Simulation summary

HSE06, with r2SCAN's spin-orbit correction predicts that NaTe<sub>6</sub>Th<sub>2</sub>Tl<sub>3</sub> in C2/m, #12 (wavelength: 380, thickness: 500, diameter: 5, bias: 0, gap: HSE06, bands: semilocal) has a calculated photodiode E<sub>g</sub> of 1.48 eV. HSE06, with r2SCAN's spin-orbit correction predicts that pyrochlore yttrium digermanate has a calculated photodiode E<sub>g</sub> of 5.19 eV. HSE06, with r2SCAN's spin-orbit correction gives AgGaSe<sub>4</sub>Zn<sub>2</sub> in I-42m, #121 a calculated photodiode E<sub>g</sub> of 1.76 eV. HSE06, with r2SCAN's spin-orbit correction predicts that Mg<sub>3</sub>S<sub>2</sub>Se in Cc, #9 has a calculated photodiode E<sub>g</sub> of 4.02 eV. HSE06, with r2SCAN's spin-orbit correction predicts that YAlN2 in Pna21 has a calculated photodiode E<sub>g</sub> of 3.53 eV. HSE06, with r2SCAN's spin-orbit correction gives orthorhombic Ba2SiO4 in Pnma a calculated photodiode E<sub>g</sub> of 6.42 eV. HSE06, without spin-orbit coupling gives orthorhombic dicalcium silicide in Pnma, #62 a calculated photodiode E<sub>g</sub> of 0.68 eV. HSE06, with r2SCAN's spin-orbit correction and a shift set by hand predicts that defect chalcopyrite HgIn2Te4 in I-4 (wavelength: 670, thickness: 2500, diameter: 30, bias: 5, gap: HSE06, bands: semilocal, electron mobility: 350, hole mobility: 50, permittivity: 12.3, shift: 0.4) (remark: with an input set by hand) has a calculated photodiode E<sub>g</sub> of 1.44 eV. HSE06, without spin-orbit coupling gives BKMgO<sub>3</sub> in P2<sub>1</sub>3, #198 a calculated photodiode E<sub>g</sub> of 6.23 eV. HSE06, with r2SCAN's spin-orbit correction gives MgCd4TeS4 in I-4 (wavelength: 670, thickness: 2500, diameter: 30, bias: 5, gap: HSE06, bands: semilocal) a calculated photodiode E<sub>g</sub> of 2.19 eV. HSE06, with r2SCAN's spin-orbit correction predicts that Cu<sub>2</sub>SnTe<sub>4</sub>Tl<sub>2</sub> in Fmm2, #42 has a calculated photodiode E<sub>g</sub> of 0.84 eV. HSE06, with r2SCAN's spin-orbit correction gives InSbS3 in Pnma a calculated photodiode E<sub>g</sub> of 2.01 eV. HSE06, without spin-orbit coupling predicts that Mg<sub>2</sub>O<sub>3</sub>Zn in P-3m1, #164 has a calculated photodiode E<sub>g</sub> of 4.97 eV. HSE06, with r2SCAN's spin-orbit correction predicts that SnS<sub>2</sub> (stannic sulfide) in I-42d, #122 has a calculated photodiode E<sub>g</sub> of 2.97 eV. HSE06, with r2SCAN's spin-orbit correction predicts that Se<sub>4</sub>SnZr in Imm2, #44 has a calculated photodiode E<sub>g</sub> of 0.82 eV. HSE06, with r2SCAN's spin-orbit correction gives Au<sub>2</sub>Se<sub>4</sub>SiSr in I222, #23 a calculated photodiode E<sub>g</sub> of 1.29 eV.